Relaxed structures from a DFT study of C on Si's site near the interface of SiO2 on the polar faces of 4H-SiC (model 3)

They can include metastable forms and reference structures, such as a clean host or a free molecule. Learned potentials proposed many of the starting structures, and made any amorphous part.

A periodic cell (C92H8O62Si118, charge +4), relaxed in r2SCAN:
280
Lattice="11.0972 0 0 -0.4268 11.089 0 -0.2774 0.1456 26.3739" pbc="T T T"
C 4.083 4.441 0.595
C 3.299 7.464 0.555
C 2.656 10.196 0.599
C 8.043 0.784 0.661
C 5.022 1.519 0.681
C 10.131 3.005 0.729
C 7.129 3.754 0.66
C 1.16 5.184 0.728
C 6.313 6.689 0.737
C 5.561 9.621 0.656
C 9.292 5.956 0.77
C 0.319 8.163 0.754
C 8.552 8.993 0.804
C 0.209 0.1 0.929
C 1.888 1.946 0.923
Si 9.728 1.295 1.314
Si 6.742 2.037 1.298
Si 3.708 2.713 1.293
Si 8.826 4.247 1.313
Si 5.838 4.96 1.288
Si 2.867 5.713 1.256
Si -0.123 6.435 1.348
Si 8.031 7.2 1.324
Si 5.032 7.925 1.283
Si 2.005 8.578 1.343
Si 4.304 10.878 1.271
Si 0.671 3.522 1.399
Si 7.205 10.179 1.357
Si 10.245 9.434 1.455
C 1.294 0.817 1.706
C 1.562 0.593 3.139
C 9.705 1.287 3.205
C 6.713 2.026 3.186
C 3.719 2.778 3.172
C 0.727 3.519 3.247
C 8.842 4.242 3.207
C 5.847 4.981 3.18
C 2.872 5.741 3.163
C -0.109 6.467 3.23
C 8.007 7.219 3.212
C 5.004 7.942 3.177
C 2.027 8.69 3.208
C 7.156 10.166 3.227
C 4.154 10.891 3.159
C 10.155 9.421 3.293
Si 6.293 0.306 3.836
Si 3.308 1.062 3.8
Si 8.412 2.524 3.84
Si 5.435 3.265 3.819
Si 2.451 4.021 3.832
Si 7.56 5.482 3.826
Si 4.577 6.219 3.818
Si 6.715 8.433 3.836
Si 3.738 9.17 3.829
Si 0.268 1.824 3.893
Si 10.539 4.758 3.867
Si 1.595 6.955 3.853
Si 9.708 7.691 3.877
Si 0.745 9.92 3.867
Si 8.855 10.655 3.875
C 6.285 0.298 5.724
C 3.294 1.041 5.701
C 8.425 2.518 5.731
C 5.432 3.258 5.711
C 2.451 4.01 5.723
C 7.566 5.48 5.723
C 4.577 6.22 5.714
C 1.6 6.964 5.742
C 6.712 8.431 5.729
C 3.73 9.175 5.723
C 0.316 1.785 5.76
C 10.56 4.748 5.751
C 9.711 7.698 5.761
C 0.758 9.93 5.752
C 8.854 10.653 5.756
Si 6.711 2.024 6.344
Si 3.727 2.77 6.342
Si 5.856 4.987 6.341
Si 4.151 10.896 6.349
Si 1.602 0.557 6.386
Si 9.7 1.287 6.374
Si 0.75 3.522 6.375
Si 8.851 4.251 6.354
Si 2.88 5.731 6.365
Si -0.103 6.473 6.384
Si 7.998 7.204 6.362
Si 5.005 7.938 6.356
Si 2.031 8.684 6.379
Si 10.139 9.424 6.387
Si 7.141 10.15 6.362
C 9.709 1.285 8.249
C 6.71 2.021 8.225
C 3.721 2.77 8.229
C 8.861 4.254 8.235
C 5.852 4.989 8.228
C 8.004 7.207 8.245
C 4.998 7.938 8.246
C 7.146 10.144 8.248
C 4.148 10.898 8.238
C 1.596 0.558 8.279
C 0.751 3.516 8.263
C 2.872 5.729 8.255
C -0.097 6.48 8.273
C 2.023 8.684 8.274
C 10.142 9.426 8.283
Si 7.149 3.753 8.833
Si 10.985 0.059 8.925
Si 8.002 0.782 8.859
Si 4.995 1.534 8.863
Si 2.034 2.282 8.913
Si 10.14 3.005 8.874
Si 4.145 4.486 8.879
Si 1.175 5.24 8.911
Si 9.295 5.983 8.882
Si 6.301 6.714 8.866
Si 3.298 7.441 8.914
Si 0.326 8.199 8.941
Si 8.44 8.918 8.915
Si 5.434 9.658 8.875
Si 2.45 10.403 8.908
C 7.991 0.773 10.731
C 4.979 1.54 10.747
C 7.149 3.761 10.694
C 6.306 6.722 10.743
C 10.973 0.07 10.835
C 2.033 2.294 10.819
C 10.137 2.997 10.752
C 4.132 4.494 10.773
C 1.164 5.248 10.809
C 9.309 5.991 10.767
C 3.283 7.44 10.824
C 8.447 8.911 10.829
C 5.428 9.654 10.761
C 2.442 10.413 10.802
C 0.326 8.217 10.861
Si 6.703 2.034 11.291
Si 8.859 4.26 11.321
Si 5.855 4.998 11.315
Si 9.647 1.303 11.441
Si 0.722 3.528 11.426
Si 5.002 7.928 11.402
Si 7.134 10.147 11.397
Si 4.153 10.902 11.401
Si 1.59 0.571 11.451
Si 3.745 2.791 11.479
Si 2.856 5.713 11.488
Si -0.1 6.491 11.482
Si 8.005 7.171 11.45
Si 2.034 8.71 11.504
Si 10.134 9.448 11.531
C 6.71 2 13.097
C 8.903 4.255 13.137
C 5.854 4.989 13.126
C 1.599 0.596 13.325
C 0.701 3.524 13.295
C 5.019 7.879 13.269
C 7.133 10.108 13.264
C 4.186 10.887 13.276
C 9.605 1.3 13.356
C 3.789 2.786 13.447
C 2.86 5.678 13.437
C -0.064 6.494 13.396
C 8.027 7.11 13.371
C 2.076 8.731 13.426
C 10.151 9.467 13.482
Si 6.31 0.341 13.8
Si 3.348 1.033 13.941
Si 0.226 1.809 13.87
Si 8.258 2.674 13.893
Si 5.635 3.312 13.915
Si 10.5 4.772 13.921
Si 7.52 5.275 13.914
Si 4.622 6.143 13.898
Si 6.723 8.358 13.873
Si 9.706 7.696 14.048
Si 3.844 9.171 13.989
Si 8.761 10.667 14.027
Si 2.375 3.925 14.07
Si 1.651 7.013 14.065
Si 0.8 10.007 14.096
C 7.145 3.745 15.128
O 6.456 0.571 15.402
O 0.077 1.879 15.473
O 10.168 4.817 15.529
O 4.864 5.918 15.491
H 9.689 7.666 15.527
O 6.687 8.246 15.486
O 3.421 0.848 15.551
O 4.225 9.158 15.602
O 8.445 10.669 15.645
O 2.04 3.635 15.681
O 1.818 7.223 15.68
O 1.016 10.254 15.724
H 7.149 3.738 16.214
Si 5.534 8.743 16.526
Si 7.105 11.106 16.489
Si 2.406 0.17 16.626
Si 1.005 2.651 16.555
Si 10.496 4.893 17.125
Si 4.712 6.021 17.105
Si 1.88 6.753 17.243
O 6.285 9.953 17.294
O 1.703 1.449 17.352
O 0.573 5.903 17.442
O 7.926 1.204 17.479
O 0 3.445 17.531
O 3.17 5.827 17.479
O 5.18 7.525 17.517
O 5.539 4.857 17.826
O 2.746 10.529 17.822
O 9.315 5.501 18.042
O 1.863 7.84 18.43
Si 7.64 1.655 18.99
O 7.087 3.17 19.034
Si 5.772 4.092 19.238
O 10.533 7.65 19.414
Si 2.611 10.525 19.443
Si 9.634 6.287 19.459
O 6.573 0.662 19.715
O 4.513 3.163 19.654
Si 0.93 8.22 19.718
O 9.043 1.562 19.799
O 1.182 9.827 19.842
O 3.856 9.599 19.924
O 8.195 6.713 20.023
O 3.117 0.926 20.082
O 6.032 5.206 20.378
O 10.418 5.186 20.373
O 5.884 7.863 20.495
Si 3.903 2.162 20.783
Si 6.794 6.567 20.794
Si 4.794 8.92 21.046
O 1.372 7.611 21.169
Si 6.325 0.569 21.326
Si 9.101 1.665 21.402
O 5.091 1.539 21.702
O 2.961 3.015 21.78
O 9.4 3.179 21.829
Si 10.354 4.476 21.819
O 5.594 10.134 21.787
O 7.68 1.143 22.023
O 10.231 0.704 22.063
O 2.809 5.671 22.102
O 3.837 8.106 22.064
Si 2.488 7.25 22.273
O 0.697 4.1 22.425
O 7.138 6.451 22.383
Si 2.295 4.221 22.602
O 9.654 5.514 22.825
O 8.812 9.648 23.265
Si 8.273 6.017 23.43
Si 9.56 11.066 23.462
O 2.051 7.567 23.859
O 2.668 4.157 24.211
O -0.086 10.985 24.23
O 8.74 7.28 24.326
Si 8.138 8.742 24.42
O 9.115 0.818 24.534
O 7.698 4.989 24.521
O 6.53 8.624 24.547
O 7.243 2.453 24.649
O 5.247 4.012 24.625
O 4.004 9.085 24.696
O 5.994 11.116 24.668
O 4.128 6.343 24.767
Si 3.227 7.677 24.998
Si 3.9 4.756 25.08
Si 7.638 1.001 25.165
Si 6.757 3.875 25.166
Si 5.439 9.668 25.159
Si 0.792 0.408 25.658
O 8.631 9.456 25.797
O 1.337 1.954 25.903
O 1.904 10.764 25.854
H 4.746 1.678 25.956
H 9.884 3.185 26.006
H 0.819 5.3 26.004
H 6.059 6.835 26.015
H -0.002 8.317 26.03
H 9.039 6.117 26.054

A periodic cell (C92H8O62Si118, charge +2), relaxed in r2SCAN:
280
Lattice="11.0972 0 0 -0.4268 11.089 0 -0.2774 0.1456 26.3739" pbc="T T T"
C 4.085 4.478 0.602
C 3.252 7.528 0.581
C 8.044 0.79 0.667
C 5.027 1.535 0.701
C 10.133 3.001 0.729
C 7.129 3.769 0.667
C 1.16 5.179 0.732
C 6.294 6.715 0.745
C 5.464 9.671 0.675
C 9.292 5.966 0.775
C 0.322 8.168 0.783
C 8.512 9.006 0.806
C 0.166 0.085 0.883
C 1.93 1.961 0.864
C 2.29 10.554 0.936
Si 9.776 1.263 1.303
Si 6.744 2.037 1.304
Si 3.71 2.733 1.278
Si 8.837 4.247 1.312
Si 5.835 4.981 1.295
Si 2.855 5.753 1.261
Si 8.019 7.211 1.326
Si 4.996 7.956 1.291
Si 4.157 10.921 1.318
Si 0.704 3.478 1.373
Si -0.114 6.441 1.356
Si 1.993 8.681 1.388
Si 10.229 9.446 1.431
Si 7.153 10.196 1.358
C 1.572 0.535 1.594
C 1.607 0.543 3.147
C 9.719 1.275 3.202
C 6.726 2.024 3.193
C 3.726 2.768 3.172
C 0.747 3.496 3.23
C 8.852 4.236 3.204
C 5.853 4.981 3.185
C 2.879 5.737 3.169
C -0.099 6.454 3.237
C 8.012 7.216 3.214
C 5.004 7.944 3.188
C 7.158 10.162 3.23
C 4.172 10.894 3.206
C 2.036 8.67 3.253
C 10.168 9.416 3.286
Si 6.299 0.303 3.849
Si 3.313 1.044 3.826
Si 8.431 2.513 3.837
Si 5.44 3.259 3.821
Si 2.46 4.011 3.83
Si 7.568 5.479 3.829
Si 4.58 6.22 3.826
Si 6.716 8.433 3.841
Si 0.318 1.772 3.854
Si 10.551 4.739 3.86
Si 1.602 6.944 3.867
Si 9.717 7.69 3.876
Si 3.742 9.171 3.856
Si 0.763 9.912 3.889
Si 8.866 10.648 3.87
C 6.298 0.294 5.736
C 3.304 1.039 5.724
C 0.333 1.771 5.741
C 8.437 2.511 5.729
C 5.441 3.253 5.714
C 2.461 4.004 5.724
C 10.571 4.735 5.745
C 7.576 5.474 5.724
C 4.585 6.215 5.72
C 6.72 8.425 5.734
C 3.739 9.17 5.745
C 1.608 6.953 5.753
C 9.719 7.69 5.761
C 0.763 9.919 5.772
C 8.863 10.643 5.755
Si 5.864 4.981 6.347
Si 1.61 0.55 6.396
Si 9.719 1.279 6.368
Si 6.724 2.018 6.35
Si 3.736 2.765 6.352
Si 0.76 3.504 6.37
Si 8.862 4.241 6.356
Si 2.889 5.722 6.373
Si -0.095 6.462 6.388
Si 8.006 7.198 6.367
Si 5.014 7.934 6.368
Si 2.039 8.676 6.393
Si 10.147 9.417 6.396
Si 7.152 10.145 6.37
Si 4.162 10.894 6.364
C 9.72 1.279 8.245
C 6.72 2.018 8.227
C 3.731 2.767 8.235
C 8.871 4.247 8.233
C 5.861 4.985 8.23
C 8.012 7.201 8.248
C 4.158 10.893 8.248
C 1.604 0.552 8.286
C 0.76 3.507 8.26
C 2.881 5.723 8.258
C -0.091 6.472 8.274
C 5.008 7.932 8.253
C 2.031 8.677 8.283
C 10.147 9.418 8.288
C 7.156 10.138 8.253
Si 7.156 3.75 8.837
Si 10.992 0.054 8.929
Si 8.011 0.778 8.861
Si 5.003 1.532 8.869
Si 2.041 2.277 8.917
Si 10.148 2.999 8.874
Si 4.153 4.483 8.885
Si 1.181 5.233 8.912
Si 9.3 5.977 8.884
Si 6.308 6.71 8.871
Si 3.305 7.437 8.92
Si 0.331 8.193 8.945
Si 8.446 8.913 8.92
Si 5.442 9.656 8.882
Si 2.458 10.4 8.914
C 8.002 0.768 10.73
C 7.159 3.754 10.696
C 6.315 6.715 10.746
C 10.981 0.064 10.837
C 4.991 1.534 10.751
C 2.042 2.288 10.822
C 10.146 2.991 10.751
C 4.142 4.488 10.776
C 1.173 5.24 10.808
C 9.316 5.983 10.767
C 3.294 7.433 10.827
C 8.455 8.905 10.831
C 5.439 9.65 10.765
C 2.452 10.406 10.806
C 0.334 8.21 10.862
Si 6.717 2.024 11.289
Si 8.874 4.249 11.318
Si 5.869 4.988 11.313
Si 1.602 0.561 11.447
Si 9.662 1.294 11.436
Si 0.735 3.518 11.421
Si 8.018 7.161 11.446
Si 5.017 7.921 11.399
Si 7.149 10.139 11.394
Si 4.166 10.893 11.399
Si 3.756 2.781 11.475
Si 2.867 5.704 11.483
Si -0.09 6.48 11.474
Si 2.046 8.7 11.5
Si 10.145 9.439 11.525
C 6.716 1.998 13.096
C 8.906 4.254 13.135
C 5.857 4.987 13.126
C 1.606 0.592 13.324
C 0.708 3.52 13.294
C 5.026 7.881 13.268
C 7.139 10.109 13.265
C 4.191 10.885 13.277
C 9.612 1.299 13.355
C 3.792 2.784 13.448
C 2.865 5.677 13.436
C -0.061 6.489 13.389
C 8.029 7.11 13.369
C 2.081 8.726 13.428
C 10.155 9.463 13.482
Si 6.321 0.336 13.787
Si 3.358 1.028 13.929
Si 0.237 1.8 13.856
Si 8.277 2.66 13.874
Si 5.646 3.304 13.902
Si 10.51 4.763 13.903
Si 7.533 5.268 13.896
Si 4.631 6.141 13.879
Si 6.736 8.354 13.859
Si 1.653 7.002 14.049
Si 9.714 7.688 14.031
Si 3.853 9.165 13.977
Si 8.774 10.663 14.013
Si 2.385 3.919 14.055
Si 0.807 9.998 14.082
C 7.159 3.735 15.118
O 6.453 0.563 15.397
O 3.425 0.848 15.546
O 0.087 1.872 15.464
O 10.193 4.823 15.524
O 4.856 5.931 15.483
H 9.701 7.656 15.512
O 6.697 8.25 15.479
O 4.225 9.15 15.601
O 8.454 10.676 15.641
O 2.047 3.638 15.679
O 1.793 7.207 15.676
O 1.019 10.249 15.72
H 7.164 3.728 16.203
Si 1.011 2.651 16.538
Si 5.543 8.745 16.511
Si 7.109 11.104 16.472
Si 2.406 0.17 16.61
Si 10.504 4.887 17.114
Si 4.709 6.036 17.088
Si 1.87 6.755 17.235
O 1.706 1.449 17.345
O 6.293 9.952 17.289
O 7.919 1.2 17.478
O 0.002 3.436 17.523
O 0.578 5.888 17.479
O 3.172 5.851 17.488
O 5.196 7.53 17.514
O 5.523 4.859 17.809
O 2.738 10.533 17.818
O 9.315 5.493 18.034
O 1.843 7.851 18.421
Si 7.619 1.662 18.978
O 7.058 3.175 19.023
Si 5.743 4.098 19.22
O 10.516 7.65 19.418
Si 2.594 10.532 19.435
Si 9.627 6.277 19.45
O 4.485 3.169 19.639
O 6.551 0.672 19.707
Si 0.915 8.223 19.713
O 9.016 1.595 19.8
O 1.165 9.832 19.835
O 3.842 9.612 19.927
O 8.183 6.692 20.021
O 3.085 0.935 20.076
O 5.998 5.214 20.359
O 10.418 5.181 20.365
O 5.879 7.871 20.509
Si 3.87 2.175 20.772
Si 6.777 6.561 20.792
Si 4.782 8.931 21.049
O 1.36 7.622 21.166
Si 6.297 0.589 21.319
Si 9.068 1.692 21.404
O 5.053 1.547 21.69
O 2.937 3.042 21.766
O 9.391 3.2 21.843
Si 10.349 4.496 21.824
O 5.583 10.151 21.779
O 10.175 0.7 22.044
O 7.636 1.195 22.012
O 2.79 5.694 22.11
O 3.82 8.121 22.061
Si 2.467 7.274 22.288
O 0.687 4.123 22.443
O 7.111 6.416 22.379
Si 2.288 4.243 22.615
O 9.652 5.566 22.799
O 8.747 9.664 23.265
Si 8.261 6.019 23.429
Si 9.517 11.077 23.46
O 2.009 7.604 23.857
O 2.682 4.173 24.213
O -0.125 11.01 24.186
O 8.677 7.297 24.319
Si 8.076 8.761 24.427
O 9.063 0.847 24.507
O 7.752 4.949 24.508
O 5.263 4.12 24.616
O 6.471 8.644 24.574
O 7.165 2.449 24.659
O 3.958 9.122 24.677
O 5.961 11.127 24.674
O 4.063 6.399 24.783
Si 3.164 7.739 25.03
Si 3.894 4.809 25.096
Si 7.603 1.009 25.182
Si 6.754 3.893 25.179
Si 5.375 9.699 25.187
Si 0.788 0.377 25.635
O 8.592 9.462 25.795
O 1.395 1.929 25.851
O 1.761 10.633 25.908
H 4.737 1.66 25.977
H 9.898 3.164 26.005
H 0.826 5.315 26.007
H 6.037 6.859 26.024
H 9.046 6.127 26.059
H 0.039 8.338 26.059

A periodic cell (C92H8O62Si118), relaxed in r2SCAN:
280
Lattice="11.0972 0 0 -0.4268 11.089 0 -0.2774 0.1456 26.3739" pbc="T T T"
O 3.114 10.771 0.276
C 4.059 4.477 0.608
C 3.213 7.563 0.566
C 8.027 0.811 0.703
C 5.122 1.625 0.745
C 7.135 3.805 0.683
C 1.123 5.18 0.74
C 5.569 9.655 0.673
C 1.81 10.493 0.666
C 10.095 3.016 0.758
C 9.247 5.963 0.799
C 6.26 6.718 0.753
C 0.21 8.116 0.796
C 8.496 8.986 0.836
C 1.884 1.968 0.866
C -0.011 0.117 0.968
Si 6.78 2.094 1.343
Si 3.683 2.697 1.275
Si 8.825 4.258 1.338
Si 5.809 4.983 1.303
Si 2.821 5.76 1.252
Si 7.988 7.207 1.347
Si 4.977 7.977 1.29
Si 1.865 8.703 1.301
Si 4.384 10.978 1.257
Si 9.716 1.297 1.361
Si 0.703 3.442 1.354
Si -0.162 6.414 1.373
Si 7.194 10.195 1.384
Si 10.18 9.441 1.473
C 1.468 0.545 1.58
C 1.57 0.544 3.145
C 4.153 10.9 3.139
C 6.72 2.046 3.223
C 3.703 2.775 3.174
C 0.719 3.506 3.234
C 8.828 4.249 3.23
C 5.828 4.989 3.192
C 2.853 5.746 3.163
C 7.982 7.223 3.231
C 4.98 7.954 3.182
C 1.997 8.689 3.198
C 7.145 10.175 3.25
C 9.682 1.3 3.253
C -0.131 6.457 3.252
C 10.131 9.417 3.32
Si 6.282 0.317 3.844
Si 3.285 1.044 3.788
Si 5.412 3.266 3.826
Si 2.431 4.012 3.819
Si 7.546 5.484 3.841
Si 4.553 6.228 3.819
Si 1.579 6.964 3.843
Si 6.694 8.443 3.846
Si 3.706 9.182 3.81
Si 0.303 1.782 3.859
Si 8.416 2.533 3.877
Si 10.54 4.738 3.869
Si 9.693 7.691 3.89
Si 0.741 9.919 3.878
Si 8.849 10.664 3.895
C 6.273 0.304 5.734
C 3.285 1.042 5.704
C 5.419 3.263 5.721
C 2.439 4.013 5.721
C 7.553 5.483 5.736
C 4.563 6.226 5.717
C 1.587 6.966 5.742
C 6.697 8.436 5.739
C 3.713 9.182 5.717
C 0.314 1.78 5.752
C 8.415 2.525 5.761
C 10.551 4.742 5.759
C 9.695 7.696 5.775
C 0.741 9.925 5.769
C 8.841 10.654 5.776
Si 3.712 2.772 6.341
Si 5.84 4.992 6.348
Si 1.591 0.557 6.386
Si 9.7 1.292 6.379
Si 6.699 2.031 6.355
Si 0.74 3.513 6.37
Si 8.842 4.254 6.368
Si 2.863 5.733 6.362
Si -0.115 6.47 6.385
Si 7.983 7.207 6.371
Si 4.986 7.947 6.356
Si 2.017 8.686 6.38
Si 10.127 9.424 6.397
Si 7.129 10.156 6.371
Si 4.136 10.902 6.351
C 6.701 2.024 8.235
C 3.712 2.77 8.231
C 8.853 4.257 8.245
C 5.843 4.992 8.233
C 4.988 7.942 8.248
C 4.139 10.899 8.242
C 1.589 0.557 8.284
C 9.704 1.287 8.255
C 0.744 3.514 8.264
C 2.863 5.73 8.255
C -0.106 6.48 8.276
C 7.994 7.209 8.253
C 2.016 8.683 8.278
C 10.132 9.425 8.292
C 7.137 10.147 8.256
Si 7.137 3.759 8.837
Si 10.975 0.062 8.925
Si 7.993 0.788 8.86
Si 4.983 1.539 8.864
Si 2.023 2.284 8.91
Si 10.131 3.009 8.875
Si 4.132 4.49 8.876
Si 1.163 5.241 8.907
Si 9.283 5.987 8.883
Si 6.287 6.72 8.866
Si 3.286 7.445 8.911
Si 0.315 8.202 8.938
Si 8.428 8.923 8.915
Si 5.423 9.665 8.876
Si 2.44 10.406 8.907
C 7.989 0.775 10.733
C 7.147 3.759 10.701
C 6.301 6.72 10.745
C 10.97 0.069 10.838
C 4.979 1.537 10.751
C 2.03 2.291 10.821
C 10.134 2.997 10.755
C 4.13 4.491 10.773
C 1.162 5.244 10.809
C 9.304 5.989 10.768
C 3.283 7.437 10.826
C 8.442 8.912 10.832
C 5.426 9.655 10.765
C 2.442 10.409 10.807
C 0.324 8.214 10.862
Si 6.707 2.025 11.284
Si 8.867 4.252 11.313
Si 5.859 4.989 11.305
Si 1.594 0.562 11.438
Si 9.654 1.297 11.426
Si 0.726 3.519 11.412
Si 8.009 7.165 11.436
Si 5.007 7.924 11.391
Si 7.14 10.144 11.387
Si 4.158 10.895 11.393
Si 3.746 2.782 11.463
Si 2.859 5.705 11.472
Si -0.098 6.483 11.463
Si 2.037 8.701 11.492
Si 10.137 9.442 11.514
C 6.705 2.004 13.095
C 8.898 4.262 13.137
C 5.847 4.992 13.122
C 1.598 0.594 13.323
C 0.699 3.523 13.294
C 5.018 7.888 13.267
C 7.13 10.118 13.265
C 4.183 10.89 13.281
C 9.603 1.305 13.354
C 3.782 2.788 13.446
C 2.858 5.681 13.436
C -0.07 6.494 13.384
C 8.017 7.118 13.364
C 2.073 8.726 13.433
C 10.147 9.467 13.48
Si 6.318 0.343 13.785
Si 0.23 1.799 13.844
Si 6.731 8.36 13.846
Si 3.352 1.032 13.918
Si 8.274 2.661 13.861
Si 5.638 3.308 13.891
Si 10.507 4.767 13.889
Si 7.527 5.273 13.883
Si 4.626 6.143 13.868
Si 2.379 3.919 14.044
Si 1.645 6.999 14.039
Si 9.707 7.69 14.018
Si 3.847 9.167 13.97
Si 8.77 10.666 14.001
Si 0.801 9.999 14.073
C 7.154 3.736 15.111
O 6.458 0.573 15.403
O 3.419 0.859 15.543
O 0.086 1.861 15.458
O 10.219 4.84 15.524
O 4.862 5.934 15.48
H 9.693 7.656 15.501
O 6.698 8.26 15.472
O 4.219 9.146 15.605
O 8.457 10.675 15.637
O 2.04 3.637 15.68
O 1.779 7.18 15.679
O 1.02 10.246 15.72
H 7.162 3.727 16.196
Si 1.007 2.643 16.526
Si 5.544 8.747 16.501
Si 7.116 11.104 16.468
Si 2.405 0.172 16.599
Si 10.524 4.884 17.109
Si 4.737 6.031 17.081
Si 1.889 6.736 17.233
O 1.701 1.445 17.346
O 6.292 9.954 17.287
O 7.952 1.175 17.501
O -0.011 3.419 17.517
O 0.62 5.847 17.524
O 3.202 5.848 17.497
O 5.219 7.526 17.512
O 5.559 4.854 17.809
O 2.752 10.544 17.811
O 9.339 5.505 18.028
O 1.864 7.849 18.408
Si 7.675 1.641 19.004
O 7.122 3.164 19.036
Si 5.801 4.087 19.213
Si 9.653 6.281 19.446
O 10.546 7.652 19.417
Si 2.628 10.533 19.426
O 4.547 3.153 19.638
O 6.588 0.671 19.731
Si 0.949 8.219 19.707
O 9.064 1.535 19.843
O 1.202 9.83 19.835
O 3.877 9.609 19.91
O 8.21 6.713 20.006
O 3.132 0.931 20.08
O 6.048 5.207 20.351
O 10.422 5.179 20.37
O 5.904 7.866 20.499
Si 3.918 2.173 20.777
Si 6.812 6.563 20.787
Si 4.808 8.927 21.041
O 1.391 7.615 21.156
Si 6.339 0.581 21.343
Si 9.13 1.645 21.455
O 5.096 1.547 21.705
O 2.978 3.049 21.752
O 9.432 3.173 21.837
Si 10.37 4.482 21.826
O 5.605 10.142 21.778
O 7.684 1.162 22.039
O 3.844 8.117 22.042
O 10.245 0.69 22.141
O 2.817 5.693 22.103
Si 2.494 7.272 22.29
O 0.722 4.119 22.413
O 7.151 6.419 22.367
Si 2.32 4.24 22.616
O 9.668 5.536 22.811
O 8.771 9.663 23.294
Si 8.279 6.011 23.441
Si 9.582 11.044 23.56
O 2.034 7.62 23.844
O 2.699 4.166 24.205
O 8.707 7.291 24.316
O -0.092 10.861 24.333
Si 8.084 8.749 24.44
O 7.738 4.948 24.5
O 6.477 8.621 24.524
O 9.1 0.847 24.551
O 5.268 4.111 24.634
O 7.195 2.452 24.681
O 3.993 9.114 24.678
O 6.012 11.117 24.674
O 4.061 6.391 24.778
Si 3.181 7.742 25.041
Si 3.896 4.802 25.12
Si 7.633 1.013 25.223
Si 6.759 3.891 25.208
Si 5.418 9.689 25.191
Si 0.742 0.281 25.822
O 1.369 1.829 25.819
O 8.549 9.451 25.816
H 4.828 1.73 26.022
H 9.842 3.145 26.034
H 0.781 5.327 26.016
H 6.019 6.856 26.033
H 9.011 6.114 26.085
H -0.11 8.301 26.074
